At the HSE06 level, the (101) surface plane of Nb4MoGe3 (I4/mcm, No. 140) (t_film = 9.0 Å) shows a density of states within about 0.2 eV of the Fermi level of 0.326 states/eV per atom.